Calculated properties

1. monoclinic HfTa2Nb2C5 (space group Cm, no. 8): PBEsol formation energy -0.74 eV atom⁻¹
2. rhombohedral In3GaPAs3 (space group R3m, no. 160), uniaxial strain ε = +3% along [11-20]: PBEsol unit-cell parameter c 41.02 angstrom, theoretical density 5.256 g/cm3, mean NN distance 2.545 angstrom, distance from arsenic to the closest atom in its first coordination shell 2.453 angstrom, longest center-to-vertex distance in the As coordination polyhedron 2.626 angstrom, mean transverse strain ε_trans -0.859 %
3. hexagonal MoSeTe (space group P-6m2, no. 187): rev-vdW-DF2 atomic volume 23.0 Å³ per atom
4. hexagonal YNi4B (space group P6/mmm, no. 191): PBEsol formation energy -0.51 eV atom⁻¹